When Cl substituting for O in tetragonal scheelite BiVO4 [I41/a] (12.5% Cl) is calculated with r2SCAN+rVV10, the net spin magnetic moment per cell is 1 μB.
When C substituting for N (site 6 of 6) in Sc3YAl2N6 [Cm] (16.7% C) is calculated with rSCAN, the net spin magnetic moment per cell is 1 μB and the largest local spin magnetic moment μ_spin is 0.436 μB.
When a neutral Cd interstitial in Cd3S2Se [P3m1] (24-atom cell) is calculated with r2SCAN+rVV10 (remark: doubtful), the net spin magnetic moment per cell is 0.000 μB.
We ran DFT (PBE) on a neutral Fe-site vacancy (next to 2 Co and 6 Fe) in cubic Fe7Co [#229] (32-atom supercell) (remark: doubtful) and found that its net spin magnetic moment per cell is 73.53 μB.
When a neutral Cl-site vacancy in hexagonal perovskite rubidium nickel trichloride (30-atom supercell) is calculated with DFT (r2SCAN) (remark: not the ground state), the net spin magnetic moment per cell is 11 μB and the largest local spin magnetic moment μ_spin is 1.575 μB.
When a vanadium-on-Ti substitution in orthorhombic MgTiN2 [#62] (doped with 25% vanadium) is calculated with DFT (PBE) (remark: doubtful: the moment doesn't fit the electron count, so bands are partly filled on this k-mesh), the net spin magnetic moment per cell is 0.792 μB and the largest local spin magnetic moment μ_spin is 0.537 μB.
When a neutral C-site vacancy in 3C-carborundum [#216] (54-atom supercell) is calculated with PBE+D2 (remark: doubtful), the net spin magnetic moment per cell is 0.004 μB.
We ran DFT (r2SCAN) on a neutral N-site vacancy (site 5 of 8) in monoclinic ordered Si0.5Ge2.5N4 [#6] (28-atom supercell) (remark: doubtful) and found that its net spin magnetic moment per cell is 0.499 μB and its largest local spin magnetic moment μ_spin is 0.077 μB.